[r2SCAN] orthorhombic uranyl chloride (UO2Cl2) in Pnma: r2SCAN coherence fraction κC/(κP + κC) at 300 K = 12 %, κph anisotropy ratio (max/min, 300 K, r2SCAN-BTE) = 2.50, minimum principal component of κph(300 K) from the BTE at the r²SCAN level = 0.94 W/mK, r2SCAN average phonon linewidth-to-frequency ratio at 300 K = 3.3 %, largest eigenvalue of κ_lat (r2SCAN, phonon BTE, T = 300 K) = 2.35 W/mK, phonon MFP at 50% of cumulative κL at 300 K from the Boltzmann transport equation with r2SCAN = 12.8 nm
[r2SCAN] monoclinic Na2Ge3P3 in C2/m: r2SCAN coherence fraction κC/(κP + κC) at 300 K = 10 %, κph anisotropy ratio (max/min, 300 K, r2SCAN-BTE) = 8.20, minimum principal component of κph(300 K) from the BTE at the r²SCAN level = 0.42 W/mK, r2SCAN average phonon linewidth-to-frequency ratio at 300 K = 3.4 %, largest eigenvalue of κ_lat (r2SCAN, phonon BTE, T = 300 K) = 3.42 W/mK, phonon MFP at 50% of cumulative κL at 300 K from the Boltzmann transport equation with r2SCAN = 14.9 nm
[r2SCAN] PbCd2O4 in Pbam: r2SCAN coherence fraction κC/(κP + κC) at 300 K = 8 %, κph anisotropy ratio (max/min, 300 K, r2SCAN-BTE) = 1.47, minimum principal component of κph(300 K) from the BTE at the r²SCAN level = 4.20 W/mK, r2SCAN average phonon linewidth-to-frequency ratio at 300 K = 3.9 %, largest eigenvalue of κ_lat (r2SCAN, phonon BTE, T = 300 K) = 6.18 W/mK, phonon MFP at 50% of cumulative κL at 300 K from the Boltzmann transport equation with r2SCAN = 27.7 nm
[r2SCAN] orthorhombic La2SnS5 in Pbam: r2SCAN coherence fraction κC/(κP + κC) at 300 K = 9 %, κph anisotropy ratio (max/min, 300 K, r2SCAN-BTE) = 2.28, minimum principal component of κph(300 K) from the BTE at the r²SCAN level = 1.51 W/mK, r2SCAN average phonon linewidth-to-frequency ratio at 300 K = 2.4 %, largest eigenvalue of κ_lat (r2SCAN, phonon BTE, T = 300 K) = 3.43 W/mK, phonon MFP at 50% of cumulative κL at 300 K from the Boltzmann transport equation with r2SCAN = 14.3 nm
[r2SCAN] CoSc7Cl12 in R-3: r2SCAN coherence fraction κC/(κP + κC) at 300 K = 12 %, κph anisotropy ratio (max/min, 300 K, r2SCAN-BTE) = 1.25, minimum principal component of κph(300 K) from the BTE at the r²SCAN level = 1.54 W/mK, r2SCAN average phonon linewidth-to-frequency ratio at 300 K = 2.1 %, largest eigenvalue of κ_lat (r2SCAN, phonon BTE, T = 300 K) = 1.93 W/mK, phonon MFP at 50% of cumulative κL at 300 K from the Boltzmann transport equation with r2SCAN = 24.2 nm
[r2SCAN] LiYbAlF6 in P-31c: r2SCAN coherence fraction κC/(κP + κC) at 300 K = 12 %, κph anisotropy ratio (max/min, 300 K, r2SCAN-BTE) = 1.19, minimum principal component of κph(300 K) from the BTE at the r²SCAN level = 2.55 W/mK, r2SCAN average phonon linewidth-to-frequency ratio at 300 K = 5.0 %, largest eigenvalue of κ_lat (r2SCAN, phonon BTE, T = 300 K) = 3.03 W/mK, phonon MFP at 50% of cumulative κL at 300 K from the Boltzmann transport equation with r2SCAN = 20.8 nm
[r2SCAN] monoclinic CsZnSb2 in P21/c: r2SCAN coherence fraction κC/(κP + κC) at 300 K = 22 %, r2SCAN average phonon linewidth-to-frequency ratio at 300 K = 3.2 %, largest eigenvalue of κ_lat (r2SCAN, phonon BTE, T = 300 K) = 0.45 W/mK, phonon MFP at 50% of cumulative κL at 300 K from the Boltzmann transport equation with r2SCAN = 7.6 nm, κL (avg., isotopically pure, 300 K, r2SCAN-BTE) = 0.37 W/mK, four-phonon scattering rate of heat-carrying phonons normalized to their total rate at 300 K (Boltzmann equation, r2SCAN functional) = 16 %
[r2SCAN] rhombohedral La6UO12 in R-3, temperature: 300: r2SCAN coherence fraction κC/(κP + κC) at 300 K = 9 %, four-phonon scattering rate of heat-carrying phonons normalized to their total rate at 300 K (Boltzmann equation, r2SCAN functional) = 5 %
[Boltzmann equation in r2SCAN] huntite-type terbium aluminum borate: r2SCAN coherence fraction κC/(κP + κC) at 300 K = 6 %, direction-averaged lattice contribution to the thermal conductivity at 300 K from Boltzmann transport theory at the r2SCAN level = 10.14 W/mK, κph anisotropy ratio (max/min, 300 K, r2SCAN-BTE) = 1.03, minimum principal component of κph(300 K) from the BTE at the r²SCAN level = 10.05 W/mK, r2SCAN average phonon linewidth-to-frequency ratio at 300 K = 1.0 %